Simulation summary

| Formula | Symmetry | Case | Functional | Remark | Result |
|---|---|---|---|---|---|
| RbOH (rubidium hydroxide) | Cmcm | -2% biaxial strain in the (001) plane | DFT (PBE) | - | lowest optical phonon frequency at Γ (imaginary shown as negative) -219.1 cm⁻¹ |
| Li2MnCoP2 | P-4m2 | -1% biaxial strain in the (001) plane | DFT (PBE) | - | lowest optical phonon frequency at Γ (imaginary shown as negative) 234.4 cm⁻¹ |
| GaPSe4 | I-4 | -3.6% biaxial strain in the (001) plane, other dimensions held | DFT (PBE) | - | lowest optical phonon frequency at Γ (imaginary shown as negative) 54.37 cm⁻¹; one-third of the trace of the high-frequency dielectric tensor 7.724; directionally averaged long-wavelength refractive index 2.779 |
| Mg5S4Se | Imm2 | - | SevenNet-0+D3(BJ) (machine-learned potential) | - | lowest optical phonon frequency at Γ (imaginary shown as negative) 68.06 cm⁻¹ |
| CdZnSeS | Pmm2 | - | DFT (PBE) | - | lowest optical phonon frequency at Γ (imaginary shown as negative) 60.22 cm⁻¹ |
| Al3AsSb2 | Imm2 | +2.4% biaxial strain in the (001) plane, other dimensions held | PET-OMat-S (machine-learned potential) | - | lowest optical phonon frequency at Γ (imaginary shown as negative) 69.89 cm⁻¹ |
| In3P2As | Imm2 | - | DFT (PBEsol) | - | lowest optical phonon frequency at Γ (imaginary shown as negative) 56.07 cm⁻¹ |
| SnGeSi2O8 | Pmmm | - | MACE-MPA-0 (machine-learned potential) | - | lowest optical phonon frequency at Γ (imaginary shown as negative) 51.41 cm⁻¹ |
| LuCrO3 (lutetium chromite) | Pnma | - | PET-OMat-S+D3(BJ) (machine-learned potential) | not the ground state | lowest optical phonon frequency at Γ (imaginary shown as negative) 75.69 cm⁻¹ |
| PbTiO2S | P4/mmm | - | DFT (PBE) | - | lowest optical phonon frequency at Γ (imaginary shown as negative) -331.9 cm⁻¹ |
| SnSSe | - | nanosheet, +2.4% biaxial strain in its plane | rev-vdW-DF2 | - | lowest optical phonon frequency at Γ (imaginary shown as negative) 124.2 cm⁻¹ |
| GaP (gallium phosphide) | P6_3/mmc | - | GFN1-xTB (tight binding) | doubtful: it relaxed to a cell whose proportions differ from the given one's by over 8% | lowest optical phonon frequency at Γ (imaginary shown as negative) -94.80 cm⁻¹ |
| Ba2Si3 | Imm2 | - | DFT (PBE) | - | lowest optical phonon frequency at Γ (imaginary shown as negative) 70.38 cm⁻¹ |
| marcasite-type osmium diantimonide | - | - | PET-OMat-S (machine-learned potential) | - | lowest optical phonon frequency at Γ (imaginary shown as negative) 86.94 cm⁻¹ |
| BaSnPb2O6 | P4/mmm | - | MACE-MPA-0 (machine-learned potential) | - | lowest optical phonon frequency at Γ (imaginary shown as negative) -222.2 cm⁻¹ |
| tetragonal platinum(II) oxide | - | - | DFT (r2SCAN) | - | lowest optical phonon frequency at Γ (imaginary shown as negative) 136.0 cm⁻¹ |
| GaVCGe | R3m | - | PET-OMat-S (machine-learned potential) | - | lowest optical phonon frequency at Γ (imaginary shown as negative) 74.51 cm⁻¹ |
| InAl2As3 | P3m1 | +2.4% uniaxial strain along [0001], other dimensions held | SevenNet-l3i5 (machine-learned potential) | - | lowest optical phonon frequency at Γ (imaginary shown as negative) 52.60 cm⁻¹ |
| Sn4Ge9Si3 | Cm | - | MACE-MPA-0 (machine-learned potential) | - | lowest optical phonon frequency at Γ (imaginary shown as negative) 43.74 cm⁻¹ |
| InAlN2 | P3m1 | - | DFT (PBE) | - | lowest optical phonon frequency at Γ (imaginary shown as negative) 144.5 cm⁻¹ |
| HfN (hafnium nitride) | P6_3/mmc | +2.4% uniaxial strain along [0001] | DFT (r2SCAN) | - | lowest optical phonon frequency at Γ (imaginary shown as negative) 120.8 cm⁻¹ |
| Sr2ZrPbO6 | P4/mmm | on the lattice of Ba2ZrPbO6 | DFT (PBE) | - | lowest optical phonon frequency at Γ (imaginary shown as negative) -159.5 cm⁻¹ |
| Ir2Pd | I4/mmm | -1.6% biaxial strain in the (001) plane | DFT (PBEsol) | - | lowest optical phonon frequency at Γ (imaginary shown as negative) 125.3 cm⁻¹ |
| cubic SrTiO3 | Pm-3m | +1.5% uniaxial strain along [111], other dimensions held | rev-vdW-DF2 | doubtful | lowest optical phonon frequency at Γ (imaginary shown as negative) -153.6 cm⁻¹ |